PW6B95-D3(BJ)//ωB97X-D3(BJ) predicts that the gas-phase protolysis WH2Cp2 + (CH3)3CNH2 → WH((CH3)3CNH)Cp2 + H2 (remark: the same calculation in ωB97M-V missed its lab check on activation energies) has a Δ‡H at 298 K (singlet PES, referenced to separated reactants) of 264.3 kJ mol⁻¹.

DFT-PBEsol predicts that the band of the skeletal bend at C bonded to three C and Ru (the 3rd highest in wavenumber of 4 such; 2 modes per cell) at the reacting site after the step O-H* + Ru(EtCp)(dmpd) → O-Ru(dmpd)* + EtCpH (dmpd = 2,4-dimethylpentadienyl) on α-cristobalite SiO2(101) slab bearing 4.9 single silanols (≡Si-OH) per square nanometer of surface (simulation cell of 1.6 nm²) (remark: not checked against measurements; the product may have lower forms) has an IR intensity per cell with the field normal to the surface of 11 km/mol.

HSE06 ΔSCF on r2SCAN geometries gives a N vacancy defect neighboring the H interstitial in c-BN (charge +2, atom: N with 4 B at 1.48 to 1.62 Å, 2.5 Å from the defect) (remark: such values missed their lab check; the H fills the vacancy) a N 1s core-electron binding energy shift (ΔCEBE) relative to the pristine lattice of 1.61 eV.

r2SCAN on HSE06 geometries gives O substituting for P neighboring Si substituting for Ga in GaP (charge +1, spin 1/2, about Cs symmetry, nucleus: P with 4 Ga at 2.33 to 2.37 Å, 2.33 Å from the atom with the most spin, mean of 2 alike) (remark: this charge is never the stable one; the isotropic part lacks core polarization) an isotropic hfcc a(³¹P) of 54.7 MHz and an axial hyperfine parameter b of phosphorus-31 (with A∥ = a + 2b) of 10.6 MHz.

r2SCAN+rVV10 with HSE06 band edges gives Si substituting for S in 1T-HfS2 (at the chemical-potential limit giving the lowest formation energy, Δμ(Si) = -0.34 eV, Δμ(S) = -1.85 eV (elemental references)) (remark: a lower state may be missing; not checked against measurements) a defect formation energy of the +2 charge state for EF at the valence band edge of 0.86 eV.

r2SCAN-D4/SMD//B3LYP-D4 predicts that the aqueous cleavage of the Si-O bond of Si(OH)3-OSi(OH)3 (a cluster model of SiO2) by H3PO4 (6 further explicit waters, etchant at 1 mol/L, associative path) (remark: this method missed its lab check) has a Gibbs free energy barrier at 25 °C (largest rise from the reactants or any preceding minimum) of 62.8 kJ mol⁻¹ and a log10 of the pseudo-first-order Eyring rate constant per bond in s⁻¹ at 25 °C and 1 mol/L etchant of 1.8.

PBEsol on HSE06 geometries gives C substituting for O neighboring Y substituting for Hf in ordered Hf0.5Zr0.5O2 (Pc) (polar orthorhombic phase, Hf and Zr in alternate (001) planes, charge 0, spin 1/2, on the O site with 2 Hf and 2 Zr at a mean 2.19 Å, about C1 symmetry, nucleus: Zr with 7 O at 1.99 to 2.28 Å, 4.54 Å from the atom with the most spin) (remark: this charge is never the stable one; the isotropic part is numerically unsure by about 3 MHz; the isotropic part lacks core polarization) a ⁹¹Zr Fermi contact term A_iso of -5.95 MHz.

LAK on r2SCAN geometries gives an O atom (bonded to 3 In and 1 Ga; 3.87 Å from the defect) at an O vacancy with one H 3.7 Å away (charge -1; as H on metal; the missing O was bonded to 2 In and 2 Zn; the metals nearest to the vacant site are Zn at 1.8 Å, In at 2.0 Å, Zn at 2.3 Å, In at 2.7 Å and In at 3.4 Å) in amorphous In-Ga-Zn oxide (In:Ga:Zn = 5:1:6) (remark: such values missed their lab check; a learned potential made the glass; it may ionize in a larger cell; metals trap two of the electrons, and in HSE06 such forms are almost never as stable as charge +1) an electric quadrupole coupling constant C_Q of the O-17 nucleus of -1.73 MHz.

HSE06-D3(BJ)//r2SCAN+rVV10 predicts that the etch step (*Si)3CH + CH3(g) → (*Si)3C• + CH4(g) (CH3• taking H) on 4H-SiC(000-1) surface with each topmost C atom terminated by one H atom (in-plane cell area of 0.98 nm²) (remark: not checked against measurements; on the hexagonally stacked one of this polytype's two terraces) has a reactant adsorption energy (negative if bound) of -0.15 eV, a ΔE_rxn with reactants and products at infinite separation of -0.30 eV, a ΔE (separated reactants → adsorbed products) of -0.46 eV and a desorption energy of the gas-phase product of 0.17 eV.

r2SCAN molecular dynamics gives the recoil ejection of As from the surface of (110)-oriented GaAs with 3.0 × 10¹⁴ chlorine atoms/cm² added to its bare surface (kick along the outward normal to the As atom, which has 2 As-Ga and 1 As-As bonds to the surface and lies 0.50 Å below the highest atom, 1.35 nm² cell at 0 K) (remark: not checked against measurements; from the kinematics of one elastic head-on hit from behind, so not a sputtering threshold) a minimum He projectile energy E_min for the threshold recoil of 32.0 eV, a minimum Ne projectile energy E_min for the threshold recoil of 9.23 eV, a minimum Ar projectile energy E_min for the threshold recoil of 6.80 eV, a minimum Kr projectile energy E_min for the threshold recoil of 6.19 eV, a minimum Xe projectile energy E_min for the threshold recoil of 6.67 eV and a min. e-beam energy for threshold recoil of 179 keV.

LAK on r2SCAN geometries predicts that an In atom (bonded to 5 O at 2.07 to 2.28 Å) in amorphous In2O3 (pristine structure from quench run 6) (remark: such values missed their lab check, which had only other elements; a learned potential made the glass) has a ¹¹⁵In C_Q of -189 MHz.

rev-vdW-DF2 predicts that SiH3 adsorbed on the Si-terminated NbSi2(10-12) surface pre-covered by 16.9 Nb nm⁻² (A = 1.53 nm²) (remark: the surface itself rearranges; the layer rearranges into a lower form than its reference; an adsorbed state may be short-lived; the layer is metastable) has a net QTAIM charge on the adsorbate of -1.02 e, an adsorption-induced work function change of 0.11 eV and a maximum harmonic vibrational wavenumber of the adsorbate of 2071 cm-1.

r2SCAN-D4//ωB97X-D3(BJ) gives the pre-reactive complex in the gas-phase insertion reaction of NbCl5 with SiHCl to give Nb(SiHCl2)Cl4 (S = 0) (remark: not checked against measurements) a ΔH_298 with respect to the isolated reactants of -109.8 kJ mol⁻¹.

RPBE predicts that an individual Al adatom at the Ir(111) B-step with triangular microfacets (remark: the same calculation in r2SCAN+rVV10 missed its lab check on metal adatoms) has an energy change on adsorbing a free atom at the step's foot (negative if bound) of -4.828 eV.

r2SCAN ΔSCF on r2SCAN+rVV10 geometries predicts that a C atom (bonded to O and Mo; one of 3 alike) of intact adsorbed Mo(CO)6 on bare C54-TiSi2(001) (coverage 0.64 per nm²) (remark: its lab check passed, but had no case like this; the thin slab distorts; the surface is metastable, as it has a lower form; at best metastable, as a reacted form is lower) has a binding energy of the C 1s photoemission line (zero at the Fermi level, calibrated using one measured line) of 286.08 eV.

rev-vdW-DF2 predicts that the reaction Zr(MeCp)2* → Zr(cyclo[C(CH2)CHCHCHCH])(MeCp)* + H* on Al-terminated D023-ZrAl3(110) has a length of the breaking C-H bond in the transition state of 1.72 Å, a ν_imag of the transition state (magnitude, slab frozen) of 895 cm-1, a q_Bader(ads) at the TS of -0.60 e and a zero-point energy contribution to the forward activation barrier of -0.19 eV.

r2SCAN+rVV10//rev-vdW-DF2 predicts that HI adsorbed on the Mo(110) surface precovered with 1.7 × 10^14 C6H6/cm² (A = 1.75 nm²) (remark: the same calculation in rev-vdW-DF2 missed its lab check on clean surfaces) has an adsorption energy (negative values indicate binding) of -0.97 eV.

HSE06 on r2SCAN geometries predicts that an O atom (bonded to 4 Zn; 1.87 Å from the defect) at an O vacancy (charge +2; the missing O was bonded to 4 Zn; nearest metals Zn at 1.5 Å, Zn at 1.9 Å, Zn at 2.8 Å, Zn at 2.9 Å and Zn at 3.0 Å) in amorphous In-Zn oxide (In:Zn = 1:3) (remark: such values missed their lab check; a learned potential made the glass; includes a lasting rearrangement of the glass) has an electric quadrupole coupling constant C_Q of the O-17 nucleus of -2.39 MHz.

HSE06 ΔSCF on r2SCAN+rVV10 geometries predicts that a Sn atom (in C8H21N2Sn; bonded to 2 N and C, and to 2 O of the surface) of the adsorbed product of the step O-H* + Sn(tBu)(NMe2)3 → O-Sn(tBu)(NMe2)2* + HNMe2 on hydroxylated wurtzite ZnO(0001) surface with 5.6 OH per nm² in bridge sites (θ = 0.92 nm⁻²) (remark: not checked against measurements; the slab has an unscreened polarization field; the product may have lower forms) has a core-level Sn 3d5/2 binding-energy shift (relative to Sn bonded to 3 N and C in gaseous Sn(tBu)(NMe2)3) of -2.04 eV.

rev-vdW-DF2 predicts that SiH2CH3 adsorbed on the Co/Si-terminated (100) surface of CoSi at an acetylacetonate precoverage of 2.6 nm⁻² (1.56 nm² cell, acac: acetylacetonate) has a net QTAIM charge on the adsorbate of 0.15 e, an adsorption-induced work function change of -0.19 eV and a maximum harmonic vibrational wavenumber of the adsorbate of 3036 cm-1.

ωB97X-D3(BJ) gives gaseous Ti(OMe)4(SMe2) (name: (dimethyl sulfide)tetramethoxotitanium) a maximum O-Ti-S angle of 178 degrees.

HSE06 on r2SCAN geometries predicts that a Zn atom (neighbours O at 1.90, 1.92, 1.96 and 2.38 Å; nearest metal Zn at 2.58 Å; 2.24 Å from the defect) at an O vacancy (charge +2; the missing O was bonded to 4 Zn; nearest metals Zn at 1.6 Å, Zn at 1.9 Å, Zn at 2.2 Å, Zn at 2.5 Å and Zn at 3.1 Å) in amorphous oxide of Ga and Zn in the atomic ratio 1:5 (remark: such values missed their lab check; a learned potential made the glass; includes a lasting rearrangement of the glass) has a QCC C_Q for Zn-67 of 44.1 MHz and a quadrupolar asymmetry parameter ηQ of 0.40.

DFT-r2SCAN gives La at an Ti site in a-TiN (mean across local environments, one per site) (remark: not checked against measurements; a learned potential made the glass; some hops differ from the host atom's; sites were chosen for an easy hop of the host's atom) a binding energy with an adjacent titanium vacancy, positive when binding is favorable of 1.25 eV and a relative activation energy for vacancy hopping vs Ti (barrier difference less binding) of -1.88 eV.

DFT-r2SCAN predicts that an O atom (bonded to 2 In and 1 Zn; to 2 In and 2 Zn without the defect; 3.01 Å from the defect) at an O vacancy (charge 0; the missing O was bonded to 3 In; nearest metals In at 1.3 Å, In at 1.7 Å, In at 3.4 Å, Zn at 3.5 Å and In at 3.5 Å) in amorphous In-Zn oxide (In:Zn = 2:1) (remark: such values missed their lab check; a learned potential made the glass; the structure isn't a minimum in HSE06; it may ionize in a larger cell; includes a lasting rearrangement of the glass) has an electric quadrupole coupling constant C_Q of the O-17 nucleus of 3.55 MHz and a quadrupolar asymmetry parameter ηQ of 0.11.

DFT-r2SCAN predicts that (310) cleavage of Si (Fd-3m) (cut within an atomic layer, leaving some of its atoms on each side) (remark: this cut was chosen for its relaxed work, and a flat one may break fewer bonds) has an unrelaxed separation energy at an opening displacement of 1.05 Å of 2.624 J m-2, an unrelaxed separation energy at an opening displacement of 1.4 Å of 3.407 J m-2, an unrelaxed separation energy at an opening displacement of 1.9 Å of 4.140 J m-2, an unrelaxed separation energy at an opening displacement of 2.6 Å of 4.541 J m-2, an unrelaxed separation energy at an opening displacement of 3.6 Å of 4.654 J m-2 and an unrelaxed cleavage energy at full separation of 4.703 J m-2.

LAK on r2SCAN geometries predicts that a Ga atom (bonded to 5 O; 3.89 Å from the defect) at an O vacancy holding one H (charge +1; as H on metal; the missing O was bonded to 3 Ga; nearest metals Ga at 1.9 Å, Ga at 2.2 Å, Ga at 2.5 Å, Ga at 3.4 Å and Ga at 3.4 Å) in amorphous oxide of In and Ga in the atomic ratio 1:5 (remark: such values missed their lab check; a learned potential made the glass; includes a lasting rearrangement of the glass) has a ⁷¹Ga quadrupolar coupling constant C_Q of 20.9 MHz.

PBEsol on HSE06 geometries gives Hf substituting for Al neighboring an Al vacancy defect in corundum (Al2O3) (charge +2, spin 2, about C1 symmetry, nucleus: Hf with 6 O at 1.93 to 2.22 Å, part of the defect, 4.4 Å from the atom with the most spin) (remark: the ground state is unsure; the isotropic part lacks core polarization) an isotropic hyperfine coupling constant of ¹⁷⁷Hf of -0.17 MHz and a ¹⁷⁷Hf anisotropic hyperfine parameter b (A∥ = a + 2b) of 0.22 MHz.

LAK on r2SCAN geometries predicts that a Ga atom (bonded to 4 O at 1.81 to 1.86 Å) in a-InGaZnO (In:Ga:Zn = 1:3:6) (pristine structure from quench run 8) (remark: such values missed their lab check; a learned potential made the glass) has a ⁷¹Ga quadrupolar coupling constant C_Q of 17.4 MHz.

optB88-vdW//rev-vdW-DF2 gives the reaction RhCl(CO)2* + Si* → Rh(CO)2* + SiCl* on Rh(211) precovered with 3.7 Si per nm² (1.07 nm² cell) (remark: the same calculation in rev-vdW-DF2 missed its lab check on clean surfaces' barriers; the clean surface's value is doubtful) a TS energy shift, covered minus clean surface, gas-referenced of -0.28 eV.

ωB97M-V//r2SCAN+rVV10 predicts that the reaction Ni* + 2 Cl* + 2 CH3COOH(g) → Ni vacancy + Ni(CH3COO)2(g) + 2 HCl(g) at a top Ni atom (originally bonded to 5 Cl) on NiCl2 surface with (10-14) orientation (cell area 1.44 nm²) (remark: r2SCAN+rVV10 missed its lab check on which materials etch; a structure isn't fully relaxed; another spin state is close in energy) has an overall reaction energy per removed atom of 3.73 eV.

binary-encounter-Bethe (BEB) theory on G0W0 levels//ωB97X-D3(BJ) predicts that gaseous Cu(acac)(py) (name: (acetylacetonato)(pyridine)copper) (remark: not checked against measurements) has an electron-impact total ionization cross section (TICS) at 8 eV of 0.163 Å², an electron-impact total ionization cross section (TICS) at 10 eV of 0.987 Å², an electron-impact total ionization cross section (TICS) at 12 eV of 2.35 Å², an electron-impact total ionization cross section (TICS) at 15 eV of 5.48 Å², an electron-impact total ionization cross section (TICS) at 20 eV of 12.2 Å² and an electron-impact total ionization cross section (TICS) at 30 eV of 22.4 Å².

r2SCAN+rVV10 predicts that the removal of one surface atom as SiBr4(g) on rearranged, initially bare β-Si3N4(0001) with 4.0 N/nm² each replaced by 3 Br (cell area 1.50 nm²) (remark: not checked against measurements; a rebuilt layer, which a real surface needn't reach; an upper bound) has a removal energy at the easiest site found, with any ligands taken from the surface of 1.83 eV.